Calculated properties

[HSE06] EuBi₂O₄Br (P4/mmm, #123), (1 0 2) face, O-terminated, with O and Bi beneath, from the bulk band edges: electron affinity = 4.09 eV
[r2SCAN+U] ZnNi₉O₁₀ (P1̄, #2), (1 0 1) face, terminated by 2 O (out of Ni₂O₂), with 2 Ni (out of Ni₂O₂), Ni₂O₂ and ZnNiO₂ beneath, from the bulk band edges: electron affinity = 4.25 eV
[HSE06] half-Heusler TiNiSn, (1 1 1) face, Sn-terminated, with Ni beneath, from the bulk band edges: electron affinity = 3.74 eV
[r2SCAN] CaGe₄O₉ (C2, #5), (1 0 0) face, O-terminated, with Ge (out of GeO), O (out of GeO) and O beneath, from the bulk band edges: electron affinity = 4.46 eV
[HSE06] wilhelmkleinite (ZnFe₂(AsO₄)₂(OH)₂), (0 0 1) face, O-terminated, with half a plane of Fe₂O₂ and AsO beneath, from the bulk band edges: electron affinity = 4.00 eV
[HSE06] Ba₃Zr₂Se₇ (I4/mmm, #139), (0 0 1) face, Se-terminated, with Ba beneath, from the bulk band edges: electron affinity = 3.75 eV
[r2SCAN] skutterudite IrAs₃, (1 1 0) face, terminated by half a plane of As, with 2 As beneath, from the bulk band edges: electron affinity = 4.01 eV
[HSE06] SrAu₂P₄ (Fddd, #70), (0 1 3) face, terminated by half a plane of SrAu₂, with P beneath, from the bulk band edges: electron affinity = 3.81 eV
[HSE06] BaCu2F8 (C2), (001) surface, ending in F over F, from the bulk band edges: electron affinity = 7.49 eV
[r2SCAN] delafossite CuAlO₂ (R3̄m, #166), (011̄2) face, O-terminated, with CuAl beneath, from the bulk band edges: electron affinity = 2.78 eV
[HSE06] Cs₂RbFe(CN)₆ (P2₁/c, #14), (1 0 1̄) face, N-terminated, with C, N and N beneath, from the bulk band edges: electron affinity = 4.87 eV
[HSE06] SrLaAuTe₂S (Cmcm, #63), (0 1 1) face, terminated by Au (out of AuTe), with Te (out of AuTe) and S beneath, from the bulk band edges: electron affinity = 4.10 eV
[r2SCAN] K₄Ru(NO₂)₆ (R3̄, #148), (0001) face, K-terminated, with 3 O beneath, from the bulk band edges: electron affinity = 1.62 eV
[r2SCAN] GdInO₃ (P6₃cm, #185), (101̄0) face, O-terminated, with GdInO, O and GdInO₃ beneath, from the bulk band edges: electron affinity = 3.01 eV
[r2SCAN+U] Ti₃V₂O₉ (C2/c, #15), (1 1 4̄) face, terminated by 2 O (out of Ti₂O₉), with Ti₂O₇ (out of Ti₂O₉) and Ti₂V₄ beneath, from the bulk band edges: electron affinity = 4.42 eV
[r2SCAN] delafossite YbAgO₂, (0001) face, terminated by half a plane of Ag, with O beneath, from the bulk band edges: electron affinity = 3.38 eV
[HSE06] Li₂Cu₂TeO₆ (C2/m, #12), (1 0 1̄) face, O-terminated, with 2 O beneath, from the bulk band edges: electron affinity = 3.28 eV
[HSE06] LuCuS2 (P3m1), (20-21) surface, ending in S over Cu, from the bulk band edges: electron affinity = 3.72 eV
[r2SCAN] Ba₂SrO₃ (Fddd, #70), (1 0 2) face, terminated by half a plane of Ba₂O₂, with BaSrO₂ beneath, from the bulk band edges: electron affinity = 0.57 eV
[r2SCAN+rVV10] Y2Se3 (Fddd), (001) surface, ending in YSe2 over Y2Se2, from the bulk band edges: electron affinity = 3.68 eV
[HSE06] Mg3ZnO4 (Pm-3m), (310) surface, ending in MgZnO2 over Mg2O2, from the bulk band edges: electron affinity = 1.32 eV
[r2SCAN+rVV10] ZnSiSb₂ (I4̄2d, #122), (0 0 1) face, terminated by half a plane of Sb, with ZnSi beneath, from the bulk band edges: electron affinity = 4.00 eV
[HSE06] Cd2SnSiAs4 (I-4), (101) surface, ending in As over Cd, from the bulk band edges: electron affinity = 4.25 eV
[HSE06] Ba₃SrNb₂O₉ (P6₃/m, #176), (0001) face, terminated by half a plane of Sr, with 3 O beneath, from the bulk band edges: electron affinity = -0.86 eV